{"formula": "orthorhombic Y3GaC3", "sg": "Pmma", "xc": "r2SCAN meta-GGA", "Y-4d N(E_F) per eV per Y atom": 0.42, "Ga-4s N(E_F) per eV per Ga atom": 0.021, "Ga-4p N(E_F) per eV per Ga atom": 0.27, "C-2p N(E_F) per eV per C atom": 0.15}
{"formula": "monoclinic SrIrCl6", "sg": "C2/c", "xc": "r2SCAN+rVV10", "Sr-4d N(E_F) per eV per Sr atom": 0.036, "Ir-5d N(E_F) per eV per Ir atom": 1.84, "Cl-3p N(E_F) per eV per Cl atom": 0.25}
{"formula": "orthorhombic PdF4", "sg": "Cmce", "xc": "r2SCAN+rVV10", "Pd-4d N(E_F) per eV per Pd atom": 0.60, "F-2p N(E_F) per eV per F atom": 0.32}
{"formula": "Ca6SbSe4", "sg": "Cmcm", "xc": "r2SCAN+rVV10", "Ca-3d N(E_F) per eV per Ca atom": 0.051, "Sb-5s N(E_F) per eV per Sb atom": 0.00, "Sb-5p N(E_F) per eV per Sb atom": 0.019, "Se-4p N(E_F) per eV per Se atom": 0.002}
{"formula": "La4NiIr3", "sg": "Pmm2", "xc": "r2SCAN meta-GGA", "La-5d N(E_F) per eV per La atom": 0.41, "La-4f N(E_F) per eV per La atom": 0.046, "Ni-3d N(E_F) per eV per Ni atom": 0.33, "Ir-5d N(E_F) per eV per Ir atom": 0.18}
{"formula": "tetragonal LuCr4Al8", "sg": "I4/mmm", "xc": "r2SCAN meta-GGA", "Lu-5d N(E_F) per eV per Lu atom": 0.44, "Lu-4f N(E_F) per eV per Lu atom": 0.001, "Cr-3d N(E_F) per eV per Cr atom": 0.44, "Al-3p N(E_F) per eV per Al atom": 0.15}
{"formula": "tetragonal TeSe", "sg": "I4/mmm", "xc": "r2SCAN+rVV10", "Te-5s N(E_F) per eV per Te atom": 0.026, "Te-5p N(E_F) per eV per Te atom": 0.33, "Se-4p N(E_F) per eV per Se atom": 0.28}
{"formula": "orthorhombic Y2Zn3Al", "sg": "Imm2", "xc": "r2SCAN meta-GGA", "Y-4d N(E_F) per eV per Y atom": 1.41, "Zn-3d N(E_F) per eV per Zn atom": 0.017, "Al-3p N(E_F) per eV per Al atom": 0.37}
{"formula": "trigonal Ba2PdZn6", "sg": "P-3m1", "xc": "r2SCAN meta-GGA", "Ba-5d N(E_F) per eV per Ba atom": 1.10, "Pd-4d N(E_F) per eV per Pd atom": 0.15, "Zn-3d N(E_F) per eV per Zn atom": 0.006}
{"formula": "tetragonal V3WFe2", "sg": "P4/mmm", "xc": "r2SCAN meta-GGA", "V-3d N(E_F) per eV per V atom": 0.80, "W-5d N(E_F) per eV per W atom": 0.39, "Fe-3d N(E_F) per eV per Fe atom": 0.41}
{"formula": "Ca6GaSb2", "sg": "P-62m", "xc": "r2SCAN+rVV10", "Ca-3d N(E_F) per eV per Ca atom": 0.28, "Ga-4s N(E_F) per eV per Ga atom": 0.034, "Ga-4p N(E_F) per eV per Ga atom": 0.083, "Sb-5s N(E_F) per eV per Sb atom": 0.003, "Sb-5p N(E_F) per eV per Sb atom": 0.039}
{"formula": "BaCaMgIn", "sg": "F-43m", "xc": "r2SCAN meta-GGA", "Ba-5d N(E_F) per eV per Ba atom": 0.72, "Ca-3d N(E_F) per eV per Ca atom": 0.55, "In-5s N(E_F) per eV per In atom": 0.029, "In-5p N(E_F) per eV per In atom": 1.09}